We ran GGA-PBEsol on monoclinic Be2TeO (Cm) (remark: doubtful: the cell and its end members may not have kept one structure) and found that its excess enthalpy over a mechanical mixture of P63mc BeO and P63mc BeTe is 321.6 meV per atom.
We ran optB86b-vdW on orthorhombic Zr3Al (Pmmn) (remark: doubtful: it includes the strain energy of another functional's geometry) and found that its formation energy is -0.26 eV atom⁻¹.
When trigonal HfFeS2 (P-31m) is calculated with rSCAN (remark: not the ground state; doubtful: it includes the strain energy of another functional's geometry), the formation energy is -1.00 eV atom⁻¹.
We ran HSE12 on cubic Ta3NbCo4Ge4 (P-43m) (uniaxially strained by +0.5% along [110]) and found that its theoretical band gap is 1.94 eV.
When monoclinic PbCd3Se2Te2 (Cm) is calculated with HSE, the formation energy is -0.57 eV atom⁻¹.
We ran SevenNet-l3i5 (machine-learned potential) on hexagonal La2Ni3Si (P-6m2) and found that its isotropic shear modulus μ (Hill approximation) is 18.12 GPa, its Hill Young's modulus EH is 50.95 GPa, its elastic modulus C11 is 136.3 GPa, its elastic modulus C12 is 97.45 GPa, its elastic modulus C13 is 74.70 GPa and its elastic modulus C33 is 90.14 GPa.
We ran PET-MAD-S 1.6 (machine-learned potential) on orthorhombic MoPd2 (Immm) and found that its atomic volume is 14.8 Å³/atom.
We ran r²SCAN on cubic Y2GaAg (Fm-3m) and found that its formation energy is -0.54 eV atom⁻¹.